DFT results

(111) face of bare rhodium, ordered monolayer of the thiol C11H24OS (R-SH → RS* + ½ H2, R = 11-hydroxyundecyl), grafting density 5.36 molecules/nm², 1 per simulation cell
functional: BEEF-vdW on rev-vdW-DF2 geometries
remark: this kind of calculation missed its lab check; such changes were mostly too negative
coating-induced work function change: -2.03 eV